Q: What does B3LYP-D4/C-PCM give for the intermediate in the aqueous cleavage of the Si-N bond of SiH3-NHSiH3 (a cluster model of hydrogen-rich nitride or polysilazane) by HF (3 further explicit waters, etchant at 1 mol/L, associative path; at this point: adduct)?
A: The r(Si–N_leaving) is 2.111 angstrom, the new-bond length d(Si–F) is 1.746 angstrom and the bond angle between the newly attached and departing groups is 178 deg.

Q: What does B3LYP-D4/C-PCM give for the third intermediate in the aqueous cleavage of the Si-N bond of SiF3-NH2 (a cluster model of silicon nitride) by water (3 further explicit waters, in pure water, associative path; at this point: adduct)?
A: The r(Si–N_leaving) is 1.946 angstrom, the new-bond length d(Si–O) is 1.638 angstrom and the bond angle between the newly attached and departing groups is 88 deg.

Q: What does B3LYP-D4/C-PCM give for the first saddle point along the Si–N bond-breaking path for Si(OH)3-NHCH3 (SiCN cluster model) + F⁻ in water (3 further explicit waters, etchant at 1 mol/L, associative path; at this point: Si-F forms)?
A: The r(Si–N_leaving) is 1.738 angstrom, the magnitude of the imaginary vibrational frequency is 157 1/cm, the length of the partially formed Si-F bond is 2.219 angstrom and the forming bond–leaving group bond angle is 81 deg.

Task: estimate the B3LYP-D4/C-PCM result for the first transition state in the aqueous cleavage of the Si-N bond of Si(NH2)F2-NH2 (a cluster model of silicon nitride) by water (3 further explicit waters, in pure water, associative path; at this point: Si-O forms).
Answer: r(Si–N_leaving) 1.695 angstrom, magnitude of the imaginary vibrational frequency 42 1/cm, length of the partially formed Si-O bond 3.097 angstrom and forming bond–leaving group bond angle 70 deg

Q: What does B3LYP-D4/C-PCM give for the third transition state in the aqueous cleavage of the Si-N bond of SiH(OH)2-NHSiH3 (a cluster model of silicon nitride) by F⁻ (3 further explicit waters, etchant at 1 mol/L, associative path; at this point: Si-N breaks and H transfer)?
A: The r(Si–N_leaving) is 2.568 angstrom and the magnitude of the imaginary vibrational frequency is 84 1/cm.

Task: estimate the B3LYP-D4/C-PCM result for the first transition state in the aqueous cleavage of the Si-N bond of Si(NH2)3-NHSiH3 (a cluster model of silicon nitride) by water (helped by NH4⁺) (3 further explicit waters, etchant at 1 mol/L, associative path; at this point: Si-O forms and H transfer).
Answer: r(Si–N_leaving) 1.705 angstrom, magnitude of the imaginary vibrational frequency 79 1/cm, length of the partially formed Si-O bond 2.647 angstrom and forming bond–leaving group bond angle 85 deg

Q: What does B3LYP-D4/C-PCM give for the fourth transition state in the aqueous cleavage of the Si-N bond of Si(OH)3-NHSi(CH3)3 (a cluster model of SiCN) by F⁻ (3 further explicit waters, etchant at 1 mol/L, associative path; at this point: Si-N breaks)?
A: The r(Si–N_leaving) is 2.317 angstrom and the magnitude of the imaginary vibrational frequency is 136 1/cm.

Q: What does ωB97X-D3(BJ) give for the gas-phase reaction Si(CH3)2(N(CH3)2)2 + Si(NH2)4 → Si(CH3)2(N(CH3)2)(NHSi(NH2)3) + HN(CH3)2 (second reactant: a molecular model of an amino group; surface modeled: silicon nitride)?
A: The interatomic distance R(Si-N) of the newly created bond in the first product is 1.72 angstrom, the MBO(Si–N) for the new bond in the first product is 1.12, the Hirshfeld (stockholder) charge on the silicon atom at the site of reaction in the first product is 0.44 e, the new H–N bond length in the second product is 1.01 angstrom and the Mayer bond order of the new H-N bond in the second product is 0.98.

Q: What does B3LYP-D4/C-PCM give for the second transition state in the aqueous cleavage of the Si-N bond of Si(NHSiH3)2(NH2)-NHSiH3 (a cluster model of silicon nitride) by HF with H3O⁺ (3 further explicit waters, etchant at 1 mol/L, its parts already together, associative path; at this point: H transfer)?
A: The r(Si–N_leaving) is 1.809 angstrom and the magnitude of the imaginary vibrational frequency is 878 1/cm.

Task: estimate the B3LYP-D4/C-PCM result for the sixth transition state in the aqueous cleavage of the Si-N bond of SiF3-NHSiH3 (a cluster model of silicon nitride) by water (helped by H2PO4⁻) (3 further explicit waters, etchant at 1 mol/L, associative path; at this point: Si-O forms).
Answer: r(Si–N_leaving) 1.942 angstrom, magnitude of the imaginary vibrational frequency 85 1/cm, length of the partially formed Si-O bond 2.798 angstrom and forming bond–leaving group bond angle 84 deg

Task: estimate the B3LYP-D4/C-PCM result for Si(NH2)(OH)2-N(SiH3)2 (silicon nitride cluster model) + HF2⁻ in water at the first intermediate of Si-N cleavage (3 further explicit waters, etchant at 1 mol/L, associative path; at this point: adduct).
Answer: r(Si–N_leaving) 1.751 angstrom, new-bond length d(Si–F) 1.714 angstrom and bond angle between the newly attached and departing groups 92 deg

Task: estimate the B3LYP-D4/C-PCM result for the first transition state in the aqueous cleavage of the Si-N bond of Si(NH2)3-N(CH3)2 (a cluster model of SiCN) by acid hydrolysis with H3O⁺ (3 further explicit waters, etchant at 1 mol/L, associative path; at this point: Si-O forms).
Answer: r(Si–N_leaving) 1.916 angstrom, magnitude of the imaginary vibrational frequency 102 1/cm, length of the partially formed Si-O bond 2.436 angstrom and forming bond–leaving group bond angle 176 deg

Q: What does ωB97X-D3(BJ) give for the gas-phase reaction Si(CH3)2(N(CH3)2)2 + Si(OH)2(OSiH3)2 → Si(CH3)2(N(CH3)2)(OSi(OH)(OSiH3)2) + HN(CH3)2 (second reactant: a molecular model of a geminal silanol; surface modeled: silica)?
A: The length of the reacting Si–N bond in the first reactant is 1.73 angstrom, the Mayer bond order of the reacting Si-N bond in the first reactant is 1.09, the Hirshfeld atomic charge on silicon in reactant 1 is 0.43 e, the r(H-O) for the reacting bond of reactant 2 is 0.96 angstrom and the Mayer bond order of the reacting H-O bond in the second reactant is 0.93.

Task: estimate the B3LYP-D4/C-PCM result for the second intermediate in the aqueous cleavage of the Si-N bond of SiF3-NHSiH3 (a cluster model of silicon nitride) by HF with acetic acid (3 further explicit waters, etchant at 1 mol/L, its parts already together, associative path; at this point: adduct).
Answer: r(Si–N_leaving) 1.930 angstrom

Q: What does B3LYP-D4/C-PCM give for the first transition state in the aqueous cleavage of the Si-N bond of Si(OH)2-NH in the ring Si(OH)2NH(SiH2NH)3 (a cluster model of silicon nitride) by water (helped by H3PO4) (3 further explicit waters, etchant at 1 mol/L, associative path; at this point: Si-O forms)?
A: The r(Si–N_leaving) is 1.889 angstrom, the magnitude of the imaginary vibrational frequency is 117 1/cm, the length of the partially formed Si-O bond is 2.384 angstrom and the forming bond–leaving group bond angle is 172 deg.

Task: estimate the B3LYP-D4/C-PCM result for the first transition state in the aqueous cleavage of the Si-N bond of Si(OSiH3)2(OH)-NHSiH3 (a cluster model of silicon oxynitride) by OH⁻ (3 further explicit waters, etchant at 1 mol/L, associative path; at this point: Si-O forms and H transfer).
Answer: r(Si–N_leaving) 1.707 angstrom, magnitude of the imaginary vibrational frequency 134 1/cm, length of the partially formed Si-O bond 2.524 angstrom and forming bond–leaving group bond angle 78 deg

Task: estimate the B3LYP-D4/C-PCM result for the eighth transition state in the aqueous cleavage of the Si-N bond of Si(NHSiH3)2F-NHSiH3 (a cluster model of silicon nitride) by water (helped by H3PO4) (3 further explicit waters, etchant at 1 mol/L, associative path; at this point: Si-N breaks).
Answer: r(Si–N_leaving) 2.591 angstrom and magnitude of the imaginary vibrational frequency 105 1/cm

Task: estimate the B3LYP-D4/C-PCM result for the second intermediate in the aqueous cleavage of the Si-N bond of Si(NH2)3-NH2 (a cluster model of silicon nitride) by HO2⁻ (keeping its O-O bond) (3 further explicit waters, etchant at 1 mol/L, associative path; at this point: adduct).
Answer: r(Si–N_leaving) 1.766 angstrom, new-bond length d(Si–O) 1.746 angstrom and bond angle between the newly attached and departing groups 90 deg

Task: estimate the ωB97X-D3(BJ) result for the transition state of the gas-phase reaction Si(CH3)3(N(CH3)2) + SiF(OSiH3)3 → SiF(CH3)3 + Si(OSiH3)3(N(CH3)2) (singlet path; second reactant: a molecular model of a fluoride; surface modeled: silica).
Answer: breaking Si–N bond length 2.06 angstrom, Mayer bond order of the breaking Si–N bond 0.58, breaking Si–F bond length 2.21 angstrom, Mayer bond order of the breaking Si–F bond 0.24, r_Si–F (forming bond) 1.82 angstrom and MBO(Si···F) for the bond being formed 0.61

Task: estimate the ωB97X-D3(BJ) result for the saddle point of the gas-phase HN(CH3)2 + c-(OSiH2OSiH2OSiH2OSiH2) → CH3N(CH3)SiH2OSiH2OSiH2OSiH2OH reaction (singlet path; second reactant: a molecular model of a siloxane ring of four Si; surface modeled: silica).
Answer: r_Si–N (forming bond) 1.85 angstrom and MBO(Si···N) for the bond being formed 0.81

Task: estimate the B3LYP-D4/C-PCM result for the first transition state in the aqueous cleavage of the Si-N bond of Si(NH2)3-NHSiH3 (a cluster model of silicon nitride) by water (helped by F⁻) (3 further explicit waters, etchant at 1 mol/L, associative path; at this point: Si-O forms and 2 H transfers).
Answer: r(Si–N_leaving) 1.753 angstrom, magnitude of the imaginary vibrational frequency 1047 1/cm, length of the partially formed Si-O bond 1.874 angstrom and forming bond–leaving group bond angle 89 deg

Q: What does B3LYP-D4/C-PCM give for the sixth transition state in the aqueous cleavage of the Si-N bond of Si(NH2)2F-NHSiH3 (a cluster model of silicon nitride) by HF2⁻ (4 further explicit waters, etchant at 1 mol/L, associative path; at this point: Si-N breaks)?
A: The r(Si–N_leaving) is 2.642 angstrom and the magnitude of the imaginary vibrational frequency is 80 1/cm.

Q: What does B3LYP-D4/C-PCM give for the second transition state in the aqueous cleavage of the Si-N bond of Si(NH2)3-NH2 (a cluster model of silicon nitride) by acid hydrolysis with H3O⁺ (3 further explicit waters, etchant at 1 mol/L, associative path; at this point: 3 H transfers)?
A: The r(Si–N_leaving) is 2.042 angstrom and the magnitude of the imaginary vibrational frequency is 232 1/cm.

Q: What does B3LYP-D4/C-PCM give for the third transition state in the aqueous cleavage of the Si-N bond of Si(OH)3-NH2 (a cluster model of silicon nitride) by water (helped by H2SO4) (3 further explicit waters, etchant at 1 mol/L, its parts already together, associative path; at this point: Si-N breaks and H transfer)?
A: The r(Si–N_leaving) is 2.541 angstrom and the magnitude of the imaginary vibrational frequency is 101 1/cm.

Q: What does B3LYP-D4/C-PCM give for the fourth intermediate in the aqueous cleavage of the Si-N bond of Si(NH2)2F-NHSiH3 (a cluster model of silicon nitride) by HF (6 further explicit waters, etchant at 1 mol/L, associative path; at this point: adduct)?
A: The r(Si–N_leaving) is 1.810 angstrom, the new-bond length d(Si–O) is 1.746 angstrom and the bond angle between the newly attached and departing groups is 91 deg.

Q: What does B3LYP-D4/C-PCM give for TS2 of the aqueous Si(NH2)3-NHCH3 + H2O reaction assisted by H3PO4 (Si–N cleavage, cluster model of SiCN) (3 further explicit waters, etchant at 1 mol/L, associative path; at this point: 2 H transfers)?
A: The r(Si–N_leaving) is 1.983 angstrom and the magnitude of the imaginary vibrational frequency is 879 1/cm.

Q: What does B3LYP-D4/C-PCM give for the second transition state in the aqueous cleavage of the Si-N bond of Si(NHSiH3)3-NH2 (a cluster model of silicon nitride) by HF (3 further explicit waters, etchant at 1 mol/L, associative path; at this point: Si-N breaks)?
A: The r(Si–N_leaving) is 2.736 angstrom and the magnitude of the imaginary vibrational frequency is 84 1/cm.

Q: What does B3LYP-D4/C-PCM give for the fourth intermediate in the aqueous cleavage of the Si-N bond of SiF3-N(SiH3)2 (a cluster model of silicon nitride) by water (helped by F⁻) (3 further explicit waters, etchant at 1 mol/L, associative path; at this point: adduct)?
A: The r(Si–N_leaving) is 1.747 angstrom, the new-bond length d(Si–O) is 1.687 angstrom and the bond angle between the newly attached and departing groups is 124 deg.

Task: estimate the B3LYP-D4/C-PCM result for the fourth transition state in the aqueous cleavage of the Si-N bond of Si(NHSiH3)2(OH)-NHSiH3 (a cluster model of silicon nitride) by water (helped by H2SO4) (3 further explicit waters, etchant at 1 mol/L, its parts already together, associative path; at this point: Si-N breaks).
Answer: r(Si–N_leaving) 2.556 angstrom and magnitude of the imaginary vibrational frequency 125 1/cm

Task: estimate the B3LYP-D4/C-PCM result for the seventh transition state in the aqueous cleavage of the Si-N bond of Si(NH2)3-N(SiH3)2 (a cluster model of silicon nitride) by water (helped by HF) (3 further explicit waters, etchant at 1 mol/L, associative path; at this point: Si-N breaks).
Answer: r(Si–N_leaving) 2.492 angstrom and magnitude of the imaginary vibrational frequency 100 1/cm

Q: What does B3LYP-D4/C-PCM give for the first intermediate (INT1) in the aqueous reaction of H3PO4 with Si(NH2)3-N(SiH3)2 (silicon nitride cluster model, Si-N scission) (3 further explicit waters, etchant at 1 mol/L, associative path; at this point: adduct)?
A: The r(Si–N_leaving) is 1.764 angstrom, the new-bond length d(Si–O) is 1.801 angstrom and the bond angle between the newly attached and departing groups is 96 deg.

Task: estimate the B3LYP-D4/C-PCM result for the third intermediate in the aqueous cleavage of the Si-N bond of Si(OSiH3)(NH2)2-NHSiH3 (a cluster model of silicon oxynitride) by water (3 further explicit waters, in pure water, associative path; at this point: adduct).
Answer: r(Si–N_leaving) 2.067 angstrom